Simulation summary

Task: estimate the GLLB-SC result for InGaO3 [Cm].
Answer: reciprocal of the direction-averaged inverse hole effective mass 1.633 m₀

Task: estimate the PBE result for MgSnSiO5 [Amm2] (+2.4% uniaxial strain along [001]) (remark: doubtful).
Answer: reciprocal of the direction-averaged inverse hole effective mass 2.866 m₀

Q: What does PBE give for MgCd2S3 [P63mc] (+1% biaxial strain in the (10-10) plane)?
A: The volume per atom is 25.3 Å³/atom.

Task: estimate the LAK result for Cr3NiPb4 [P-3m1] (remark: doubtful: it includes the strain energy of another functional's geometry).
Answer: formation enthalpy 0.46 eV atom⁻¹

Task: estimate the PBE result for La2Ag4TlCd [P4/mmm] (+3.6% shear strain between [001] and [110]).
Answer: calculated band-gap energy 0.00 eV

Task: estimate the PBEsol result for NaMgAs [P4/nmm] (-0.75% biaxial strain in the (001) plane).
Answer: calculated band-gap energy 1.00 eV

Task: estimate the PBE+D3(BJ) result for Cd2Zr2P3Cl3 [C2/m] (on the lattice of Cd2Ti2P3Cl3).
Answer: calculated band-gap energy 0.48 eV

Task: estimate the r2SCAN result for a two-dimensional structure of ScGe2SbS5 (+1% uniaxial strain along a shortest lattice vector) (remark: doubtful).
Answer: electron affinity 5.61 eV